Calculated properties

Crystal & Symmetry & Case & Theory & Remark & Result \\
\hline
rutile titanium(IV) oxide & - & Mn-on-Ti substitution, spin state with total moment 4 μB for defect charge -1 and 5 μB for defect charge -2 & HISS & depends on the cell's size; such values missed their lab check & relaxation energy in charge state -1, from the equilibrium geometry of charge state -2 1.48 eV; HR factor, q = -1, starting at the q = -2 geometry 27; energy of the effective phonon mode at charge -1, 1D configuration coordinate for the -1/-2 transition 51 meV; relaxation energy in charge state -2, from the equilibrium geometry of charge state -1 1.48 eV; HR factor, q = -2, starting at the q = -1 geometry 29; energy of the effective phonon mode at charge -2, 1D configuration coordinate for the -1/-2 transition 46 meV \\
orthorhombic disilicon dinitride oxide & #36 & Sb-on-Si substitution, spin state with total moment 1 μB for defect charge 0 and 0 μB for defect charge -1 & HISS & such values missed their lab check & relaxation energy in charge state 0, from the equilibrium geometry of charge state -1 1.35 eV; HR factor, q = 0, starting at the q = -1 geometry 39; energy of the effective phonon mode at charge 0, 1D configuration coordinate for the 0/-1 transition 30 meV; relaxation energy in charge state -1, from the equilibrium geometry of charge state 0 1.47 eV; HR factor, q = -1, starting at the q = 0 geometry 38; energy of the effective phonon mode at charge -1, 1D configuration coordinate for the 0/-1 transition 34 meV \\
rhombohedral lanthanum aluminium oxide & - & vacancy on the Al sublattice, spin state with total moment 3 μB for defect charge +2 and 2 μB for defect charge +1 & r²SCAN & the same atoms are lower as another defect; the spin is unsure; from an extrapolated curve; such values missed their lab check & relaxation energy in charge state +2, from the equilibrium geometry of charge state +1 0.58 eV; HR factor, q = +2, starting at the q = +1 geometry 19 \\
elemental silicon & - & O-Pt pair ($\mathrm{O_{i}}$–$\mathrm{Pt_{Si}}$), spin state with total moment 1 μB for defect charge +1 and 0 μB for defect charge 0 & HISS & such values missed their lab check & relaxation energy in charge state +1, from the equilibrium geometry of charge state 0 0.14 eV; HR factor, q = +1, starting at the q = 0 geometry 7.0; energy of the effective phonon mode at charge +1, 1D configuration coordinate for the +1/0 transition 20 meV; relaxation energy in charge state 0, from the equilibrium geometry of charge state +1 0.15 eV; HR factor, q = 0, starting at the q = +1 geometry 7.4; energy of the effective phonon mode at charge 0, 1D configuration coordinate for the +1/0 transition 21 meV \\
beta-trisilicon tetranitride & - & vacancy-Al pair ($\mathrm{V_{N}}$–$\mathrm{Al_{Si}}$), 3-fold Si-coordinated N site, mean distance 1.73 Å, total magnetic moment 0 μB for q = 0 and 1 μB for q = -1 & r²SCAN & such values missed their lab check & relaxation energy in charge state 0, from the equilibrium geometry of charge state -1 0.99 eV; HR factor, q = 0, starting at the q = -1 geometry 27; energy of the effective phonon mode at charge 0, 1D configuration coordinate for the 0/-1 transition 31 meV; relaxation energy in charge state -1, from the equilibrium geometry of charge state 0 1.10 eV; HR factor, q = -1, starting at the q = 0 geometry 25; energy of the effective phonon mode at charge -1, 1D configuration coordinate for the 0/-1 transition 38 meV \\
hexagonal lanthanum sesquioxide & #164 & Si-on-La substitution, total magnetization (μB): 1 for q = 0, 0 for q = -1, metastable minimum for q = -1 & HISS & one charge is never the lowest (negative U); depends on the cell's size; from an extrapolated curve; such values missed their lab check & relaxation energy in charge state -1, from the equilibrium geometry of charge state 0 0.68 eV; HR factor, q = -1, starting at the q = 0 geometry 20 \\
gallium mononitride & - & vacancy-In pair ($\mathrm{V_{Ga}}$–$\mathrm{In_{Ga}}$), spin state with total moment 2 μB for defect charge +1 and 3 μB for defect charge 0 & r²SCAN & the same atoms are lower as another defect; may be a broken-symmetry spin state; the spin is unsure; such values missed their lab check & relaxation energy in charge state +1, from the equilibrium geometry of charge state 0 0.28 eV; HR factor, q = +1, starting at the q = 0 geometry 6.6; energy of the effective phonon mode at charge +1, 1D configuration coordinate for the +1/0 transition 28 meV; relaxation energy in charge state 0, from the equilibrium geometry of charge state +1 0.29 eV; HR factor, q = 0, starting at the q = +1 geometry 6.9; energy of the effective phonon mode at charge 0, 1D configuration coordinate for the +1/0 transition 28 meV \\
gallium monoarsenide & - & Au-on-Ga substitution, spin state with total moment 3 μB for defect charge +1 and 2 μB for defect charge 0 & HSE & the spin is unsure; one charge would lose its carrier to a band; such values missed their lab check & relaxation energy in charge state +1, from the equilibrium geometry of charge state 0 0.13 eV; HR factor, q = +1, starting at the q = 0 geometry 11; energy of the effective phonon mode at charge +1, 1D configuration coordinate for the +1/0 transition 11 meV; relaxation energy in charge state 0, from the equilibrium geometry of charge state +1 0.14 eV; HR factor, q = 0, starting at the q = +1 geometry 11; energy of the effective phonon mode at charge 0, 1D configuration coordinate for the +1/0 transition 11 meV \\
alpha-aluminum(III) oxide & #167 & Ta-on-Al substitution, total magnetization (μB): 1 for q = -3, 0 for q = -4, metastable minimum for q = -4 & HISS & one charge is never the lowest (negative U); such values missed their lab check & relaxation energy in charge state -3, from the equilibrium geometry of charge state -4 1.28 eV; HR factor, q = -3, starting at the q = -4 geometry 25; energy of the effective phonon mode at charge -3, 1D configuration coordinate for the -3/-4 transition 42 meV; relaxation energy in charge state -4, from the equilibrium geometry of charge state -3 1.22 eV; HR factor, q = -4, starting at the q = -3 geometry 24; energy of the effective phonon mode at charge -4, 1D configuration coordinate for the -3/-4 transition 41 meV \\
cubic diamond (carbon) & - & vacancy-Sn pair ($\mathrm{V_{C}}$–$\mathrm{Sn_{C}}$), spin state with total moment 2 μB for defect charge 0 and 1 μB for defect charge -1 & DD-r2SCAN & such values missed their lab check & relaxation energy in charge state 0, from the equilibrium geometry of charge state -1 0.04 eV; HR factor, q = 0, starting at the q = -1 geometry 0.42; energy of the effective phonon mode at charge 0, 1D configuration coordinate for the 0/-1 transition 103 meV; relaxation energy in charge state -1, from the equilibrium geometry of charge state 0 0.04 eV; HR factor, q = -1, starting at the q = 0 geometry 0.42; energy of the effective phonon mode at charge -1, 1D configuration coordinate for the 0/-1 transition 104 meV \\
BN & F-43m & Zn on B's site, net spin 2 μB at charge +1 and 1 μB at charge 0 & DD-r2SCAN & such values missed their lab check & relaxation energy in charge state +1, from the equilibrium geometry of charge state 0 0.34 eV; HR factor, q = +1, starting at the q = 0 geometry 3.5; energy of the effective phonon mode at charge +1, 1D configuration coordinate for the +1/0 transition 71 meV; relaxation energy in charge state 0, from the equilibrium geometry of charge state +1 0.40 eV; HR factor, q = 0, starting at the q = +1 geometry 3.8; energy of the effective phonon mode at charge 0, 1D configuration coordinate for the +1/0 transition 85 meV \\
zinc monoxide & - & vacancy-In pair ($\mathrm{V_{O}}$–$\mathrm{In_{Zn}}$), spin state with total moment 1 μB for defect charge +2 and 0 μB for defect charge +1 & HISS & one charge is never the lowest (negative U); the pair isn't bound at some charges; such values missed their lab check & relaxation energy in charge state +2, from the equilibrium geometry of charge state +1 1.04 eV; HR factor, q = +2, starting at the q = +1 geometry 55; energy of the effective phonon mode at charge +2, 1D configuration coordinate for the +2/+1 transition 16 meV; relaxation energy in charge state +1, from the equilibrium geometry of charge state +2 1.10 eV; HR factor, q = +1, starting at the q = +2 geometry 49; energy of the effective phonon mode at charge +1, 1D configuration coordinate for the +2/+1 transition 19 meV \\
4H-carborundum & - & complex of a vacancy on the Si sublattice and a vanadium-on-Si substitution, on a hexagonal Si lattice site and a quasi-cubic Si lattice site, respectively, total spin moment 1 μB in the 0 charge state and 2 μB in the -1 charge state & HISS & the same atoms are lower as another defect; the spin is unsure; may be a broken-symmetry spin state; such values missed their lab check & relaxation energy in charge state 0, from the equilibrium geometry of charge state -1 0.31 eV; HR factor, q = 0, starting at the q = -1 geometry 4.6; energy of the effective phonon mode at charge 0, 1D configuration coordinate for the 0/-1 transition 56 meV; relaxation energy in charge state -1, from the equilibrium geometry of charge state 0 0.30 eV; HR factor, q = -1, starting at the q = 0 geometry 4.7; energy of the effective phonon mode at charge -1, 1D configuration coordinate for the 0/-1 transition 53 meV \\
low quartz (silicon(IV) oxide) & - & Ge-B pair ($\mathrm{Ge_{Si}}$–$\mathrm{B_{Si}}$), total magnetization (μB): 1 for q = -2, 0 for q = -3, metastable minimum for q = -3 & HISS & one charge is never the lowest (negative U); the pair isn't bound at some charges; an unsure charge correction; such values missed their lab check & relaxation energy in charge state -2, from the equilibrium geometry of charge state -3 2.14 eV; relaxation energy in charge state -3, from the equilibrium geometry of charge state -2 2.62 eV \\
tetragonal strontium titanium trioxide & - & Cd-on-Ti substitution, spin state with total moment 0 μB for defect charge 0 and 1 μB for defect charge -1 & HSE & one charge is never the lowest (negative U); depends on the cell's size; may include a distortion of the host itself; from an extrapolated curve; such values missed their lab check & relaxation energy in charge state 0, from the equilibrium geometry of charge state -1 2.68 eV; relaxation energy in charge state -1, from the equilibrium geometry of charge state 0 3.72 eV \\
monoclinic HfO2 & P21/c & N on O's site next to Ta on Hf's site, on the O site with 4 Hf neighbours at a mean 2.20 Å, net spin 1 μB at charge +1 and 0 μB at charge 0, in a metastable form at charge +1 & r²SCAN & one charge is never the lowest (negative U); from an extrapolated curve; such values missed their lab check & relaxation energy in charge state +1, from the equilibrium geometry of charge state 0 0.96 eV; HR factor, q = +1, starting at the q = 0 geometry 30 \\